* gas-phase dissociative electron attachment e⁻ + SnMe3(NEt2) → SnMe3 + NEt2⁻: B2GP-PLYP-D3(BJ)//ωB97X-D3(BJ) (remark: not checked against measurements) thermochemical reaction threshold ΔE(0 K) 2.08 eV
* interlayer of carbon (3.5 atoms/nm²) sandwiched between two (111) surfaces of L1_2-ordered Al3Sc, stacking from bottom to top, close-packed rows parallel, leads aligned: r2SCAN + Landauer transport (remark: this method missed its lab check on sharp joins of pure metals; an idealized interface; a lower structure may exist) specific resistance 1.13 fΩ m², 1 − T̄ (T̄ = mean electron transmission probability) 37.9 %, area-normalized Landauer conductance 0.3353 ×10¹⁵ S/m²